Formula & Symmetry & System & Method & Remark & E$_{vac}$ − E$_{VBM}$ [eV] & lab value \\
\hline
Mg$_4$SiGe & R$\bar{3}$m & (11$\bar{2}$0) face, 11.2 Å film & DFT (PBE) & - & 3.95 & - \\
NaAgO2 & C2/m & (100) surface, 11.2 Å film & PBEsol+D3(BJ) & - & 5.45 & - \\
rhombohedral BN & - & two-dimensional structure, 4 layers & HSE06 hybrid DFT & doubtful & 6.28 & - \\
AlN & - & slab cut parallel to the (0001) plane, about 15 Å thick & DFT-LDA & - & 5.55 & - \\
Li3Sb & P63/mmc & (11-20) surface, 9.1 Å film & DFT-LDA & - & 4.19 & Li3Sb (α, Na3As type, P63/mmc): ionisation energy 3.9 eV (photoemissive threshold) \\
delafossite CuInO$_2$ & R$\bar{3}$m & (11$\bar{2}$0) face, 6.7 Å film & HSE06 hybrid DFT & - & 5.40 & - \\
InGa$_2$AlSb$_4$ & P3m1 & (11$\bar{2}$0) face, 6.6 Å film & HSE06+D3(BJ) & - & 5.33 & - \\
2H delafossite GaCuO$_2$ & - & (10$\bar{1}$0) face, 7.9 Å film & DFT (PBE) & - & 5.02 & - \\
BP & P6$_3$/mmc & two-dimensional structure, 2 layers & HSE06 hybrid DFT & - & 5.47 & - \\
In$_3$P$_2$As & I$\bar{4}$m2 & (100) face, 8.5 Å film & PBEsol+D3 & - & 5.05 & - \\
HfZrO$_4$ & Pmmn & (010) face, 5.4 Å film & DFT-LDA & - & 5.14 & - \\
InGaSe$_2$ & P$\bar{3}$m1 & two-dimensional structure, 1 layer & r2SCAN+D4 & doubtful & 6.35 & - \\
SnCdSSe & R3m & two-dimensional structure, 1 layer & rev-vdW-DF2 & doubtful & 5.74 & - \\
In$_3$As$_2$Sb & I$\bar{4}$m2 & (100) face, 8.9 Å film & DFT (PBE) & - & 4.66 & - \\
CdSiCTe & R3m & (11$\bar{2}$0) face, 5.8 Å film & r2SCAN meta-GGA & - & 5.33 & - \\
Cs2NaInCl6 & Fm-3m & (110) surface, 7.4 Å film & HSE06@PBE & - & 7.88 & - \\
MgCdSe$_2$ & P3m1 & (11$\bar{2}$0) face, 8.6 Å film & SCAN & - & 6.38 & - \\
Mg$_2$ZnO$_3$ & P$\bar{3}$m1 & (10$\bar{1}$0) face, 10.4 Å film & PBE+rVV10L & - & 4.01 & - \\
Zn$_4$S$_3$Se & P3m1 & (11$\bar{2}$0) face, 3.8 Å film & HSE06@PBE & - & 6.98 & - \\
Ge2NCl & Pmn21 & sheet, 1 layer & HSE06@PBE & - & 5.73 & - \\
YNbO$_4$ & P2/c & (001) face, 10.5 Å film & rVV10 & - & 7.34 & - \\
Na2PS3 & C2/m & (110) surface, 5.6 Å film & DFT (PBEsol) & - & 4.99 & - \\
ZrNBr & Pmmn & two-dimensional structure, 2 layers & r2SCAN+D3(BJ) & - & 6.70 & - \\
Mg$_2$SnZn$_3$S$_3$Se$_3$ & P31m & (10$\bar{1}$0) face, 12.1 Å film & HSE06@PBE & - & 5.41 & - \\